Simulation summary

| crystal | case | theory | remark | O vacancy filling energy relative to ½N$_2$ (q = 0 empty, q = -1 filled, E$_F$ at the CBM, negative if exothermic) [eV] | O vacancy filling energy relative to ½N$_2$ (q = +2 empty, q = -1 filled, E$_F$ at the CBM, negative if exothermic) [eV] |
|---|---|---|---|---|---|
| low-density amorphous InGaZnO$_4$ (5.24 g/cm³) with one O atom replaced by N | at an O site originally bonded to Ga at 1.86 Å, Ga at 1.90 Å, Zn at 2.03 Å, Zn at 2.27 Å | HISS | a learned potential made the glass; not checked against measurements, and a related check on crystals missed; one site in one model | -1.43 | -1.48 |